With r2SCAN+rVV10, we obtain for Li2CsI3 (space group Cmcm) a shortest Li–I bond length of 2.68 Å and a shortest Cs–I bond length of 3.98 Å. Calculations on LiCa2Zn2P3 (space group P63/mmc) with r²SCAN yield an unsigned quadrupole coupling constant (QCC) of Ca of 0.408 MHz, a highest Ca NQR frequency of 0.087 MHz, a main component Vzz of the EFG tensor at Zn of 0.74 ×10²¹ V/m², an EFG asymmetry parameter η at the Zn site of 0.00, an unsigned quadrupole coupling constant (QCC) of Zn of 2.17 MHz and a highest Zn NQR frequency of 0.651 MHz. Calculations on Co5Na3O10 (space group Cm) with r2SCAN+U yield an electron effective mass along a direction 17° from [101] of 13 m_0 and an electron effective mass along a direction 8° from [10−1] of 40 m_0. With r²SCAN, we obtain for RbV3O12Se2 (space group P6_3) a mh (∥ ab) of 3.2 m_0.